Mo5V6Ti (Cmmm, No. 65) by r2SCAN+rVV10 => shear modulus 45 GPa, Young's modulus 126 GPa
SrNaAs (P-62m, No. 189) by DFT (r2SCAN) => shear modulus 29 GPa, Young's modulus 69 GPa
TiNi4GeO8 (F-43m, No. 216) by r2SCAN+U => shear modulus 81 GPa, Young's modulus 213 GPa
Ga7Pt3 (Im-3m, No. 229) by DFT (r2SCAN) => shear modulus 56 GPa, Young's modulus 146 GPa
Hg2BaO3 (Immm, No. 71) by DFT (r2SCAN) => shear modulus 27 GPa, Young's modulus 73 GPa
AlMgY3 (Cmcm, No. 63) by DFT (r2SCAN) => shear modulus 36 GPa, Young's modulus 89 GPa
LiBaGe2 (Pnma) by DFT (r2SCAN) => shear modulus 27 GPa, Young's modulus 66 GPa
Li6MgPd12 (R-3) by r2SCAN+rVV10 => shear modulus 37 GPa, Young's modulus 100 GPa
Ti3C2 (R-3m, No. 166) by DFT (r2SCAN) => shear modulus 70 GPa, Young's modulus 183 GPa
Ga2Fe2Sb2O9 (Pbam, No. 55) by r2SCAN+U => shear modulus 55 GPa, Young's modulus 139 GPa
Sc4SbTe3 (I4/mmm, No. 139) by r2SCAN+D4 => shear modulus 37 GPa, Young's modulus 94 GPa
CoNiLiF6 (P42nm, No. 102) by r2SCAN+U => shear modulus 43 GPa, Young's modulus 110 GPa
Pt2ScSi (Cmcm, No. 63) by DFT (r2SCAN) => shear modulus 78 GPa, Young's modulus 206 GPa
Nb5Sr4O15 (C2/m, No. 12) by r2SCAN+rVV10 => shear modulus 104 GPa, Young's modulus 266 GPa
MgCdZn2O4 (I-42m) by DFT (r2SCAN) => shear modulus 35 GPa, Young's modulus 96 GPa
Fe3ScSi2 (Pmmn, No. 59) by DFT (r2SCAN) => shear modulus 73 GPa, Young's modulus 187 GPa
TaMgLaCaO6 (Pc, No. 7) by DFT (r2SCAN) => shear modulus 84 GPa, Young's modulus 213 GPa
Sr4BaO5 (C2/m, No. 12) by r2SCAN+rVV10 => shear modulus 54 GPa, Young's modulus 136 GPa
CuNiCoGe2 (P3m1, No. 156) by DFT (r2SCAN) => shear modulus 56 GPa, Young's modulus 149 GPa
zirconium silicon selenide (ZrSiSe) (P4/nmm, No. 129) by r2SCAN+rVV10 => shear modulus 73 GPa, Young's modulus 179 GPa
X2-scandium oxyorthosilicate by r2SCAN+rVV10 => shear modulus 66 GPa, Young's modulus 168 GPa
Ta2W3Re2 (I4/mmm) by DFT (PBEsol) => shear modulus 145 GPa, Young's modulus 376 GPa
SnSc2O2 (I4/mmm, No. 139) by r2SCAN+rVV10 => shear modulus 36 GPa, Young's modulus 94 GPa
Ti3ZrC4 (Cmmm, No. 65) by DFT (r2SCAN) => shear modulus 183 GPa, Young's modulus 442 GPa
MnNa2GeO4 (Pc, No. 7) by DFT (r2SCAN) => shear modulus 25 GPa, Young's modulus 69 GPa
iron(II) selenate (FeSeO4) (Cmcm, No. 63) by r2SCAN+U => shear modulus 36 GPa, Young's modulus 91 GPa
PbTa3S6 (P63/mcm) by DFT (r2SCAN) => shear modulus 45 GPa, Young's modulus 112 GPa
Gd5Ni2Sb (I4/mcm) by r2SCAN+rVV10 => shear modulus 16 GPa, Young's modulus 45 GPa
CuMg4O5 (I4/mmm) by DFT (r2SCAN) => shear modulus 115 GPa, Young's modulus 283 GPa
YCu4P2 (R-3m) by DFT (r2SCAN) => shear modulus 46 GPa, Young's modulus 123 GPa
Al5CuSe8 (F-43m, No. 216) by DFT (r2SCAN) => shear modulus 38 GPa, Young's modulus 97 GPa
MgCr2B6 (Immm) by DFT (r2SCAN) => shear modulus 135 GPa, Young's modulus 321 GPa